Computed values

When TiPtS2Te2 (P2/m) is calculated with DFT-LDA (remark: doubtful: it relaxed to a cell whose proportions differ from the given one's by over 8%), the average volume per atom is 21 Å³/atom.